Relaxed structures from a DFT study of Pt on W's site at the 1/2⟨111⟩ edge dislocation in W (Im-3m)

They can include metastable forms and reference structures, such as a clean host or a free molecule. Learned potentials proposed many of the starting structures, and made any amorphous part.

The defect in the dipole's cell (PtW608), relaxed in PBEsol with the first 428 atoms held:
609
Lattice="39.8148 0 0 0.4843 31.2347 -2.5757 0 0 7.7272" pbc="T T T"
W 0.711 15.689 -1.291
W 3.355 15.82 -1.294
W 16.659 15.759 -1.286
W 6.01 15.929 -1.294
W 14.012 15.882 -1.284
W 8.679 15.984 -1.291
W 11.351 15.967 -1.287
W 0.592 20.234 -1.29
W 3.272 20.339 -1.292
W 16.762 20.297 -1.286
W 5.967 20.417 -1.292
W 11.377 20.444 -1.288
W 14.076 20.389 -1.286
W 8.672 20.455 -1.29
W 0.388 24.712 -1.285
W 3.152 24.807 -1.289
W 16.925 24.777 -1.291
W 5.909 24.88 -1.291
W 8.663 24.918 -1.29
W 11.415 24.911 -1.289
W 14.168 24.861 -1.289
W 22.781 28.905 -1.29
W 19.92 29.047 -1.291
W 37.164 28.962 -1.287
W 40.011 29.091 -1.287
W 3.028 29.21 -1.289
W 17.08 29.177 -1.29
W 5.849 29.31 -1.29
W 14.257 29.289 -1.29
W 8.653 29.368 -1.291
W 11.45 29.361 -1.29
W 5.374 9.097 -0.057
W 7.901 9.272 -0.063
W 0.574 0.068 -0.001
W 17.627 0.074 -0.002
W 3.426 0.197 -0.001
W 14.772 0.211 -0.003
W 6.273 0.311 -0.003
W 11.928 0.324 0
W 9.102 0.365 -0.002
W 26.237 4.12 -0.001
W 29.012 4.095 0
W 31.789 4.123 0.001
W 23.455 4.192 0
W 34.573 4.195 0
W 20.657 4.295 0.002
W 37.372 4.295 -0.003
W 0.37 4.408 -0.006
W 17.84 4.415 0.005
W 3.21 4.536 -0.01
W 14.991 4.553 0.006
W 6.105 4.687 -0.01
W 12.079 4.715 -0.001
W 9.093 4.819 0
W 23.569 8.638 -0.002
W 26.292 8.576 -0.002
W 29.019 8.553 -0.001
W 31.748 8.574 0.001
W 34.474 8.634 0.002
W 20.855 8.729 0.001
W 37.193 8.722 -0.002
W 18.154 8.838 0.008
W 39.901 8.827 -0.008
W 2.76 8.949 -0.023
W 15.489 8.968 0.026
W 10.375 9.293 0.041
W 18.364 13.384 -0.001
W 39.701 13.363 0
W 2.523 13.502 -0.004
W 15.731 13.528 0.002
W 5.157 13.643 -0.005
W 7.801 13.742 -0.004
W 13.098 13.666 0.002
W 10.452 13.753 0
W 2.43 18.047 -0.005
W 5.097 18.148 -0.005
W 15.82 18.071 0.002
W 7.779 18.21 -0.003
W 10.468 18.217 0
W 13.151 18.166 0.002
W 2.308 22.552 -0.002
W 5.031 22.632 -0.004
W 15.933 22.578 -0.001
W 7.758 22.681 -0.003
W 10.486 22.687 -0.001
W 13.212 22.651 0
W 18.875 26.91 -0.005
W 39.164 26.873 0.003
W 2.158 26.983 0
W 16.072 27.02 -0.002
W 4.952 27.076 -0.002
W 7.733 27.134 -0.003
W 10.508 27.145 -0.002
W 13.285 27.104 -0.001
W 27.611 30.897 -0.001
W 30.434 30.887 0.001
W 24.773 30.992 0
W 33.269 30.965 0
W 21.919 31.124 0
W 36.119 31.087 -0.002
W 38.972 31.217 -0.001
W 12.895 9.13 0.063
W 7.845 6.914 1.249
W 25.276 1.925 1.288
W 28.078 1.872 1.288
W 30.875 1.887 1.288
W 22.458 2.027 1.288
W 33.685 1.962 1.288
W 36.509 2.071 1.286
W 19.623 2.152 1.289
W 39.346 2.193 1.285
W 2.385 2.325 1.284
W 16.77 2.29 1.288
W 13.895 2.44 1.286
W 5.261 2.468 1.286
W 8.141 2.579 1.282
W 11.014 2.568 1.288
W 28.098 6.325 1.287
W 30.85 6.332 1.288
W 22.591 6.436 1.289
W 25.346 6.362 1.287
W 33.605 6.383 1.288
W 19.829 6.534 1.292
W 36.365 6.465 1.286
W 17.058 6.646 1.3
W 39.13 6.564 1.281
W 2.091 6.674 1.271
W 4.908 6.789 1.259
W 14.248 6.765 1.31
W 11.331 6.902 1.325
W 36.219 10.936 1.29
W 20.054 11.022 1.287
W 38.894 11.047 1.287
W 17.401 11.149 1.293
W 1.731 11.175 1.279
W 4.355 11.326 1.27
W 14.775 11.3 1.302
W 6.958 11.479 1.267
W 9.565 11.543 1.288
W 12.173 11.461 1.306
W 1.592 15.734 1.284
W 17.539 15.714 1.289
W 14.896 15.844 1.292
W 4.239 15.86 1.281
W 12.24 15.945 1.29
W 6.899 15.955 1.283
W 9.57 15.986 1.287
W 1.483 20.271 1.284
W 17.653 20.261 1.288
W 4.169 20.369 1.283
W 6.868 20.435 1.285
W 12.278 20.431 1.289
W 14.973 20.361 1.29
W 9.574 20.457 1.287
W 1.309 24.746 1.289
W 17.845 24.745 1.283
W 4.072 24.835 1.286
W 15.086 24.836 1.286
W 6.828 24.898 1.285
W 9.58 24.921 1.286
W 12.332 24.899 1.287
W 35.253 28.87 1.289
W 20.871 29.001 1.285
W 38.115 29.006 1.289
W 1.141 29.131 1.288
W 18.025 29.135 1.285
W 3.97 29.246 1.286
W 6.786 29.336 1.285
W 12.383 29.343 1.285
W 15.196 29.255 1.286
W 9.586 29.374 1.285
W 3.644 8.994 2.544
W 6.228 9.16 2.504
W 8.746 9.3 2.54
W 18.579 0.028 2.575
W 1.525 0.112 2.575
W 4.377 0.238 2.574
W 15.724 0.166 2.573
W 7.218 0.338 2.571
W 12.874 0.291 2.574
W 10.042 0.362 2.574
W 27.163 4.106 2.575
W 29.937 4.099 2.576
W 32.716 4.143 2.576
W 24.384 4.164 2.575
W 35.505 4.226 2.575
W 21.591 4.258 2.577
W 38.308 4.331 2.572
W 1.313 4.449 2.568
W 18.781 4.373 2.579
W 15.946 4.505 2.583
W 4.167 4.583 2.566
W 7.089 4.737 2.574
W 13.058 4.661 2.581
W 10.076 4.81 2.566
W 24.476 8.614 2.573
W 27.2 8.563 2.574
W 29.928 8.555 2.576
W 32.656 8.59 2.577
W 21.758 8.696 2.575
W 35.381 8.661 2.577
W 19.052 8.8 2.581
W 38.098 8.755 2.572
W 0.982 8.865 2.564
W 16.375 8.921 2.593
W 13.754 9.07 2.625
W 11.222 9.255 2.642
W 19.244 13.339 2.574
W 37.936 13.276 2.577
W 0.766 13.408 2.574
W 16.608 13.479 2.577
W 3.401 13.55 2.571
W 13.976 13.623 2.578
W 6.037 13.683 2.571
W 11.336 13.732 2.577
W 8.685 13.758 2.573
W 0.66 17.966 2.572
W 16.705 18.033 2.577
W 3.317 18.084 2.57
W 14.043 18.138 2.578
W 5.99 18.174 2.571
W 8.675 18.219 2.573
W 11.364 18.205 2.576
W 0.498 22.487 2.577
W 16.838 22.548 2.574
W 3.215 22.581 2.572
W 14.12 22.63 2.576
W 5.939 22.653 2.572
W 8.667 22.688 2.573
W 11.395 22.68 2.575
W 19.814 26.871 2.57
W 40.102 26.911 2.577
W 3.09 27.016 2.574
W 17.005 26.986 2.572
W 5.88 27.1 2.573
W 8.658 27.144 2.573
W 11.433 27.137 2.574
W 14.212 27.08 2.574
W 28.553 30.881 2.576
W 31.377 30.904 2.578
W 25.72 30.953 2.575
W 34.218 31.004 2.575
W 22.871 31.078 2.576
W 37.07 31.13 2.574
W 20.015 31.216 2.575
W 3.022 6.712 3.841
W 5.87 6.835 3.829
W 5.223 11.382 3.842
W 7.826 11.514 3.846
W 26.212 1.9 3.864
W 29.01 1.869 3.864
W 31.81 1.906 3.864
W 23.399 1.989 3.863
W 34.625 1.996 3.863
W 20.57 2.109 3.864
W 37.454 2.111 3.861
W 0.48 2.236 3.86
W 17.724 2.243 3.864
W 3.342 2.372 3.86
W 14.856 2.39 3.862
W 6.223 2.512 3.862
W 11.973 2.532 3.86
W 9.099 2.584 3.859
W 26.263 6.345 3.862
W 29.015 6.322 3.863
W 31.768 6.345 3.864
W 23.51 6.408 3.863
W 34.524 6.407 3.863
W 20.75 6.499 3.866
W 37.286 6.497 3.86
W 0.238 6.599 3.854
W 17.984 6.607 3.872
W 15.193 6.724 3.884
W 8.96 6.919 3.85
W 12.319 6.864 3.899
W 20.943 10.983 3.861
W 37.113 10.971 3.865
W 18.283 11.105 3.866
W 39.78 11.088 3.86
W 2.609 11.222 3.852
W 15.648 11.246 3.874
W 13.041 11.413 3.883
W 10.437 11.53 3.874
W 39.646 15.643 3.862
W 18.419 15.668 3.863
W 2.473 15.778 3.858
W 15.778 15.802 3.867
W 5.124 15.897 3.857
W 13.127 15.916 3.867
W 7.788 15.974 3.86
W 10.46 15.981 3.864
W 2.377 20.306 3.859
W 15.868 20.331 3.865
W 5.068 20.395 3.859
W 7.77 20.447 3.861
W 13.178 20.412 3.865
W 10.476 20.453 3.863
W 18.767 24.71 3.857
W 39.28 24.678 3.868
W 2.231 24.778 3.863
W 16.005 24.808 3.861
W 4.99 24.859 3.861
W 7.746 24.911 3.861
W 10.498 24.919 3.862
W 13.25 24.882 3.862
W 36.209 28.917 3.865
W 21.824 28.954 3.861
W 39.063 29.049 3.864
W 18.971 29.092 3.86
W 2.086 29.171 3.863
W 16.137 29.217 3.861
W 4.91 29.28 3.861
W 13.319 29.319 3.861
W 7.72 29.356 3.861
W 10.518 29.371 3.861
W 16.676 0.12 5.149
W 5.325 0.277 5.149
W 13.822 0.253 5.149
W 8.161 0.356 5.148
W 36.438 4.259 5.149
W 39.246 4.369 5.146
W 2.259 4.491 5.142
W 5.133 4.634 5.141
W 11.078 4.768 5.137
W 25.384 8.593 5.149
W 39.001 8.79 5.146
W 1.873 8.905 5.135
W 4.513 9.043 5.108
W 7.064 9.223 5.073
W 20.125 13.295 5.148
W 1.645 13.455 5.149
W 4.278 13.598 5.146
W 6.918 13.717 5.147
W 1.544 18.008 5.147
W 4.206 18.118 5.146
W 6.884 18.195 5.147
W 17.742 22.515 5.148
W 4.122 22.608 5.147
W 6.848 22.669 5.148
W 20.755 26.829 5.144
W 17.939 26.949 5.147
W 6.806 27.119 5.148
W 9.583 27.148 5.149
W 15.141 27.052 5.149
W 39.438 0.025 5.15
W 2.475 0.155 5.151
W 10.984 0.347 5.151
W 25.311 4.14 5.151
W 28.088 4.098 5.151
W 30.863 4.108 5.152
W 22.524 4.224 5.152
W 33.644 4.167 5.151
W 19.72 4.334 5.154
W 16.896 4.459 5.158
W 14.028 4.606 5.156
W 8.095 4.783 5.159
W 28.11 8.556 5.15
W 30.838 8.562 5.152
W 33.565 8.611 5.153
W 22.663 8.666 5.15
W 36.287 8.69 5.151
W 19.952 8.763 5.154
W 17.263 8.878 5.163
W 14.616 9.017 5.187
W 12.057 9.2 5.225
W 9.556 9.3 5.156
W 38.819 13.319 5.152
W 17.486 13.431 5.151
W 14.854 13.577 5.154
W 12.218 13.703 5.154
W 9.568 13.762 5.15
W 17.589 17.992 5.153
W 14.932 18.106 5.154
W 9.572 18.221 5.15
W 12.259 18.189 5.153
W 1.403 22.52 5.151
W 15.027 22.606 5.151
W 9.577 22.69 5.15
W 12.304 22.668 5.151
W 38.225 26.834 5.155
W 1.223 26.947 5.152
W 4.022 27.047 5.15
W 12.358 27.123 5.15
W 26.667 30.92 5.15
W 29.493 30.878 5.151
W 32.322 30.931 5.152
W 23.822 31.034 5.152
W 35.168 31.045 5.15
W 20.968 31.17 5.151
W 38.021 31.173 5.15
W 27.145 1.883 6.44
W 29.943 1.875 6.44
W 32.746 1.932 6.439
W 24.338 1.955 6.439
W 35.567 2.032 6.438
W 21.515 2.067 6.44
W 18.675 2.197 6.44
W 38.399 2.151 6.436
W 1.431 2.28 6.436
W 15.814 2.339 6.439
W 4.301 2.42 6.437
W 12.933 2.49 6.436
W 7.182 2.55 6.436
W 10.057 2.582 6.439
W 27.181 6.332 6.438
W 29.933 6.325 6.439
W 24.428 6.383 6.439
W 32.686 6.362 6.44
W 35.444 6.435 6.438
W 21.671 6.467 6.441
W 38.208 6.53 6.435
W 1.163 6.636 6.426
W 18.907 6.569 6.446
W 3.961 6.749 6.413
W 6.849 6.882 6.393
W 21.835 10.947 6.436
W 38.005 11.008 6.439
W 0.849 11.131 6.433
W 19.167 11.063 6.44
W 16.523 11.196 6.447
W 3.483 11.273 6.424
W 6.089 11.435 6.417
W 8.694 11.537 6.429
W 16.128 6.685 6.456
W 13.293 6.811 6.466
W 10.273 6.922 6.451
W 13.906 11.357 6.457
W 11.304 11.501 6.455
W 27.32 19.748 -1.369
W 19.3 15.623 -1.289
W 24.7 19.894 -1.311
W 35.119 19.965 -1.269
W 22.079 20.051 -1.302
W 37.752 20.11 -1.281
W 19.433 20.182 -1.292
W 28.272 24.336 -1.303
W 25.295 24.436 -1.318
W 34.628 24.493 -1.261
W 22.466 24.561 -1.308
W 37.431 24.607 -1.275
W 19.689 24.674 -1.297
W 28.535 28.661 -1.29
W 31.409 28.687 -1.286
W 25.657 28.759 -1.288
W 34.289 28.817 -1.287
W 29.922 19.712 -1.248
W 32.514 19.798 -1.248
W 31.717 24.344 -1.247
W 26.559 22.052 -0.085
W 29.024 13.019 -0.001
W 31.713 13.046 0.002
W 23.666 13.142 -0.003
W 26.337 13.057 -0.003
W 34.39 13.124 0.002
W 37.053 13.233 0.003
W 21.008 13.254 -0.004
W 29.032 17.483 0.001
W 31.68 17.526 0.006
W 26.386 17.551 -0.005
W 34.32 17.639 0.009
W 23.749 17.673 -0.01
W 21.115 17.816 -0.004
W 36.953 17.785 0.004
W 18.473 17.949 0
W 39.594 17.922 -0.001
W 29.067 21.944 -0.021
W 23.991 22.232 -0.044
W 36.726 22.336 0.019
W 21.339 22.367 -0.017
W 18.646 22.481 -0.005
W 39.411 22.452 0.005
W 30.48 26.45 -0.01
W 27.494 26.494 0.008
W 24.563 26.642 -0.007
W 33.448 26.597 0.008
W 21.698 26.786 -0.009
W 36.332 26.75 0.008
W 31.55 22.002 0.086
W 34.093 22.193 0.053
W 28.158 19.735 1.24
W 25.568 19.839 1.248
W 25.418 10.833 1.284
W 28.12 10.791 1.286
W 30.827 10.794 1.288
W 33.528 10.848 1.291
W 22.728 10.915 1.283
W 25.477 15.342 1.288
W 28.135 15.263 1.285
W 30.816 15.252 1.282
W 33.474 15.344 1.294
W 22.821 15.445 1.28
W 36.126 15.461 1.293
W 20.18 15.577 1.285
W 38.766 15.597 1.288
W 33.381 19.849 1.314
W 22.955 20.003 1.27
W 35.994 20.016 1.304
W 20.315 20.14 1.281
W 38.632 20.153 1.291
W 29.469 24.338 1.279
W 26.276 24.385 1.253
W 32.709 24.394 1.324
W 23.399 24.522 1.261
W 35.568 24.532 1.309
W 20.612 24.637 1.276
W 38.356 24.643 1.296
W 26.617 28.718 1.29
W 29.494 28.66 1.288
W 32.368 28.726 1.287
W 23.736 28.856 1.286
W 30.76 19.723 1.365
W 27.395 21.981 2.503
W 24.855 22.189 2.515
W 27.232 13.039 2.573
W 29.92 13.024 2.577
W 24.554 13.11 2.57
W 32.608 13.065 2.58
W 21.892 13.214 2.572
W 35.279 13.157 2.579
W 29.932 17.44 2.554
W 27.286 17.548 2.586
W 24.628 17.627 2.567
W 32.564 17.556 2.588
W 35.199 17.687 2.583
W 21.993 17.768 2.569
W 37.834 17.831 2.578
W 19.356 17.906 2.575
W 29.893 21.97 2.603
W 34.963 22.244 2.614
W 22.227 22.325 2.553
W 19.547 22.444 2.567
W 37.62 22.378 2.588
W 28.501 26.449 2.587
W 31.486 26.492 2.57
W 25.529 26.589 2.568
W 22.647 26.74 2.566
W 34.419 26.654 2.582
W 37.281 26.793 2.583
W 32.389 22.064 2.66
Pt 29.041 19.627 3.848
W 26.392 19.803 3.825
W 23.818 19.953 3.84
W 27.256 24.342 3.822
W 24.344 24.481 3.835
W 21.537 24.599 3.848
W 26.317 10.815 3.86
W 29.021 10.786 3.863
W 31.727 10.809 3.865
W 23.623 10.883 3.859
W 34.427 10.872 3.867
W 26.359 15.302 3.857
W 29.028 15.253 3.862
W 31.699 15.284 3.87
W 23.703 15.406 3.857
W 34.359 15.379 3.87
W 21.06 15.533 3.859
W 37.005 15.506 3.867
W 31.689 19.767 3.905
W 34.261 19.912 3.89
W 21.199 20.097 3.854
W 36.871 20.065 3.874
W 18.544 20.222 3.862
W 39.52 20.194 3.864
W 30.708 24.316 3.879
W 33.677 24.447 3.893
W 36.502 24.569 3.881
W 27.576 28.681 3.864
W 30.451 28.664 3.867
W 24.695 28.807 3.863
W 33.329 28.769 3.864
W 28.128 13.028 5.149
W 25.443 13.079 5.146
W 22.778 13.176 5.147
W 30.781 17.525 5.141
W 25.504 17.586 5.139
W 22.87 17.722 5.144
W 20.233 17.861 5.149
W 28.223 21.976 5.1
W 25.715 22.122 5.078
W 23.112 22.279 5.119
W 20.443 22.406 5.14
W 26.503 26.538 5.145
W 23.601 26.693 5.142
W 30.817 13.031 5.153
W 33.499 13.094 5.156
W 36.167 13.194 5.155
W 28.133 17.453 5.175
W 33.442 17.594 5.16
W 36.077 17.735 5.158
W 38.711 17.877 5.152
W 30.708 21.937 5.207
W 33.233 22.146 5.224
W 35.841 22.292 5.178
W 38.512 22.415 5.16
W 29.493 26.424 5.151
W 32.475 26.543 5.157
W 35.378 26.704 5.159
W 27.217 10.798 6.438
W 29.923 10.79 6.44
W 32.628 10.825 6.441
W 24.52 10.857 6.435
W 35.323 10.903 6.443
W 27.241 15.265 6.444
W 29.92 15.258 6.441
W 32.582 15.321 6.439
W 24.586 15.368 6.432
W 35.242 15.418 6.447
W 21.938 15.488 6.433
W 37.886 15.551 6.442
